w-boron nitride in #186, +1.6% (11-20) biaxial strain | DFT-PBEsol | unit-cell parameter a: 2.571 angstrom | c-axis length: 4.273 angstrom | volumetric mass density: 3.403 g/cm^3 | mean nearest-neighbour distance: 1.566 angstrom | shortest B–neighbor distance in the first coordination shell: 1.566 angstrom | d_max from B to its first coordination shell: 1.601 angstrom; vs lab value: unstrained BN (wurtzite (B4), P63mc): a = 2.55, c = 4.215 Å (X-ray powder diffraction); unstrained BN (wurtzite, P63mc): density = 3.48 g/cm³ (300 K)
fluorite-type strontium chloride, at 0.5 GPa | PBE0@PBE | calculated minimum direct energy gap: 7.615 eV; vs lab value: SrCl2 (Fm-3m) at ambient pressure: band gap = 7.5 eV
As3Ba2Mg4Sb in #8 | DFT (LDA) | direction-averaged hole mass mh (harmonic mean): 0.258 mₑ | mixing energy relative to BaMg2Sb2 and BaMg2As2 in the P-3m1 structure: 13.18 meV per atom
L12 ScAl3 in Pm-3m | DFT (LDA) | mean density of states in a window of roughly ±0.2 eV centred on EF: 0.318 states/eV per atom | average Fermi velocity: 7.453 10⁵ m/s